Simulation summary

tetragonal FeCo2Pt3Ni2 [P4mm] by RPBE → volume 13 Å³/atom
rhombohedral Sn4GeS3Te2 [R3m] by DFT-PBE → volume 27 Å³/atom
Co4AlGe3 [R3] by MACE-MPA-0 (machine-learned potential) → volume 12 Å³/atom
orthorhombic SnGe2O6 [C222] by rigid-ion Morse (force field) → volume 19 Å³/atom